First-principles data

Compound; Space group; Case; Method; Remark; Result
rutile titania; -; iron atom occupying a titanium lattice site (Fe_Ti); HSE; this charge state isn't settled; "r_min(Fe–O), charge state q = +4 1.69 Å; magnitude of the Fe displacement from its lattice site for defect charge +4 0.37 Å"
yttrium aluminum garnet (Y3Al5O12); -; iron in an interstitial position (Fe_i); DD-RSH-CAM; -; "r_min(Fe–O), charge state q = +4 1.82 Å; r_min(Fe–O), charge state q = +3 1.79 Å; r_min(Fe–O), charge state q = +2 1.86 Å; r_min(Fe–O), charge state q = +1 1.85 Å; r_min(Fe–O), charge state q = 0 2.07 Å; r_min(Fe–O), charge state q = -1 1.88 Å"
hafnon (hafnium orthosilicate); -; iron atom occupying a silicon lattice site (Fe_Si); HSE; -; "r_min(Fe–O), charge state q = +2 1.61 Å; magnitude of the Fe displacement from its lattice site for defect charge +2 0.00 Å; r_min(Fe–O), charge state q = +1 1.67 Å; magnitude of the Fe displacement from its lattice site for defect charge +1 0.00 Å; r_min(Fe–O), charge state q = 0 1.73 Å; magnitude of the Fe displacement from its lattice site for defect charge 0 0.00 Å"
Pb2ZrTiO6; R3m; interstitial Fe; r²SCAN; this charge state isn't settled; "r_min(Fe–O), charge state q = +2 1.90 Å; r_min(Fe–O), charge state q = +1 2.03 Å"